CCSD(T) embedded in RPA+ predicts that Be diffusing interstitially in zincblende boron arsenide (q = +2) (remark: The region's orbitals weren't clearly set apart from the rest in both structures, so the two regions may not be alike; The program warned of embedding_orbital_count_uncertain; this method missed its lab check) has a migration energy barrier for 3D percolation of 1.20 eV.